DFT results

non-crystalline SiO$_{2}$ with 4.1 surface OH groups per square nanometer, isopropanol adsorbed, surface cell area 1.45 nm²
functional: HSE06-D3(BJ)//r²SCAN+rVV10
remark: not checked against measurements; one patch of a glass that a learned potential made; the slab has a lower form
molecular adsorption energy (negative if bound): -1.11 eV